hydroxylated (101) face of α-cristobalite (SiO2) bearing 4.9 Q³ silanols per nm², etch step (*O)3SnF + HCl(g) → (*O)2SnClF···*OH (HCl adding across the Sn-O back bond; Sn in place of the reacting Si atom), 1.63 nm² cell by r2SCAN+rVV10 (remark: charges from the smooth valence density) => Bader effective charge of the reacting Sn atom at the reaction's saddle point 2.55 e, Bader effective charge of the reacting O atom at the reaction's saddle point -1.41 e, Bader effective charge of the reacting Cl atom at the reaction's saddle point -0.45 e, Bader effective charge of the reacting H atom at the reaction's saddle point 0.48 e